At the CCSD(T)//PBE0-D3(BJ) level, the gas-phase reaction Li(OiPr) → Li(OH) + propene (remark: not checked against measurements) shows a reaction enthalpy at 298 K of 59.8 kJ mol⁻¹.
At the scalar-relativistic CCSD(T) level, an isolated system of one neutral antimony atom and one neutral lead atom (lowest electronic state found, head-on collision, vs. center-of-mass energy) (remark: not checked against measurements; lacks spin-orbit coupling, which matters here) shows a minimum interatomic separation R_min in a collision at 1 eV of 2.107 Å, a minimum interatomic separation R_min in a collision at 3 eV of 2.005 Å, a minimum interatomic separation R_min in a collision at 10 eV of 1.812 Å, a minimum interatomic separation R_min in a collision at 30 eV of 1.577 Å and a minimum interatomic separation R_min in a collision at 100 eV of 1.295 Å.
According to r²SCAN, cubic CoSi₂ (space group Fm-3m) (C1 (fluorite) structure, pulled along [100] with a hydrostatic tensile preload held at 2 GPa, other stresses relaxed, stress and strain net of the preload) (remark: run without spin, though a magnetic state lies lower at the highest stress; past the first instability in r2SCAN) has a lateral strain in the [010] direction at 30% elongation of -7.6 %, a lateral strain in the [010] direction at 32.5% elongation of -7.9 %, a lateral strain in the [010] direction at 35% elongation of -8.2 %, a lateral strain in the [010] direction at 37.5% elongation of -8.4 %, a lateral strain in the [010] direction at 40% elongation of -8.6 % and a lateral strain in the [010] direction at 42.5% elongation of -8.9 %.
At the DD-PBE0 on r2SCAN geometries level, Ni interstitial in hydrogenated amorphous silicon carbonitride (a-SiCN:H, 39 at.% H) (q = +3, midgap Fermi level, mean over the most stable site in each supercell) (remark: not checked against measurements; the glass is a bond-switching model; charge or spin leaves the guest in some cells; an electronic state is unsure; the glass settled further in some cells; this method may prefer other sites) shows an insertion energy relative to an isolated Ni atom of 3.18 eV.
At the CCSD(T)//ωB97X-D3(BJ) level, bond scission in a free GaCl₂(AsH₃) molecule to form GaCl₂ and AsH₃ (remark: not checked against measurements) shows a bond dissociation energy D_0 of 0.33 eV.
According to LAK on r2SCAN geometries, an O atom (bonded to 1 In, 2 Ga and 1 Zn; 2.48 Å from the defect) at interstitial H (charge -1; as H on metal; nearest metals Ga at 1.7 Å, Ga at 1.7 Å, Ga at 2.8 Å, Ga at 3.1 Å and Zn at 3.3 Å) in amorphous InGaZnO_x (In/Ga/Zn molar ratio 2/1/1) (remark: such values missed their lab check; a learned potential made the glass; usually not the lowest form at this charge) has a ¹⁷O NMR quadrupolar coupling parameter C_Q of 4.14 MHz.
At the RPBE level, N interstitial at the coincidence-site-lattice interface between RuAl(110) and Si-terminated 3C-SiC(111) (areal solute density 1/1.64 nm⁻², commensurate 13:20 surface cells, θ = 16.1°, ε(SiC) = 0.8%, -1.3%) (remark: the same calculation in r2SCAN missed its lab check; an idealized interface, with no sites tried inside the SiC; includes a transfer of charge that parted faces wouldn't have) shows a solute-induced change in the work of separation per solute atom in the Rice-Wang model, solute on the SiC side after fracture (negative = embrittling) of -0.66 eV.
At the HSE06 level, an O vacancy near the interface of amorphous Al2O3 on amorphous InGaZnO4 (3.1 Å into the amorphous Al2O3 from interface 2, at a site bonded to 3 Al) (remark: one site in one model; one charge is only metastable; this method missed its lab check) shows a +1/0 trap level above the valence band edge of amorphous InGaZnO₄ of 3.54 eV, a separation between the amorphous InGaZnO₄ conduction-band edge and the +1/0 trap level, EC − Et of -0.92 eV, a +1/0 trap level above the valence band edge of amorphous Al₂O₃ of 3.30 eV and a separation between the amorphous Al₂O₃ conduction-band edge and the +1/0 trap level, EC − Et of 2.14 eV.
According to dielectric-dependent range-separated hybrid r2SCAN, Al atom adsorbed on the surface of a freestanding 1T-ZrSe₂ monolayer (remark: a shallow level, mostly set by the cell's size; depends on the cell's size; such values missed their lab check) has a (0/+) defect level above the top of the valence band of 1.28 eV, a (0/+) defect level below the bottom of the conduction band of 0.54 eV and an absolute (+1/0) transition level (vacuum level = 0) of -5.22 eV.
At the HSE06 level, V_O near the GeO₂/Ge(001) interface (d = 4.9 Å from interface 2 into a-GeO₂, local coordination 2 × Ge) (remark: one site in one model; one charge is only metastable; this method missed its lab check; includes rebonding) shows a configuration coordinate displacement ΔQ for the 0/-1 transition of 13.9 amu^½ Å.
At the r²SCAN level, polar orthorhombic (Pca21) Hf0.5Zr0.5O2 with Sc on 6.25% of the cation sites and compensating vacancies on 1.56% of the O sites ((111) film at +1% biaxial strain, one quasi-random Hf15Zr15Sc2O63 cell, lowest unconstrained path found for polarization reversal in 32 formula units) (remark: not checked against measurements) shows a switching barrier Eb of 40.3 meV per formula unit.
According to ωB97M-V/SMD//B3LYP-D4 with no outer waters, [Ni(C₆H₈N₃O₂)(H₂O)₃]⁺ dissolved in water (octahedral, triplet, ligand bound by 1 amine N, 1 carboxyl O and 1 ring N, protonated at ring N; ligand, in any protonation state: L-histidinate) has an energy of the highest occupied molecular orbital of -8.951 eV, an energy of the lowest unoccupied molecular orbital (which may be diffuse) of 0.606 eV, a continuum solvation energy of -363.9 kJ mol⁻¹ and an electric dipole moment with respect to the center of mass of 15.88 D.